First-principles data

We ran RPBE//rev-vdW-DF2 on CO adsorbed on the Mo(321) surface precovered with 10.8 × 10^14 N atoms/cm² (1.11 nm² cell) (remark: the same calculation in rev-vdW-DF2 missed its lab check on clean surfaces; the surface itself rearranges; the layer rearranges into a lower form than its reference; the search may have missed a lower arrangement of the layer) and found that its E_ads (negative if bound) is -1.23 eV and its ΔE_ads relative to the clean surface (positive = weaker adsorption) is 0.37 eV.
When the reaction Ir(Me-amd)(CO)2* → Ir(CO)2* + Me-amd* on Ir(111) (Me-amd: N,N'-dimethylacetamidinate) is calculated with harmonic transition-state theory on optB88-vdW//rev-vdW-DF2 (remark: the same calculation in rev-vdW-DF2 missed its lab check on barriers; DFT didn't follow the whole path), the log₁₀ of the forward rate constant kf (s⁻¹) at 200 °C is 6.8, the log₁₀ of the forward rate constant kf (s⁻¹) at 300 °C is 7.4, the log₁₀ of the forward rate constant kf (s⁻¹) at 400 °C is 7.9, the 300 °C reverse rate constant per site at unit coverages, log10(k/s⁻¹) is 7.0 and the reactive sticking coefficient at 300 °C (log10) is 0.0.